compound & space group & theory & modulus of rigidity (G) [GPa] & elastic modulus [GPa] \\
\hline
RbNaIn2Te4 & P4/mcc, #124 & r2SCAN+rVV10 & 13 & 32 \\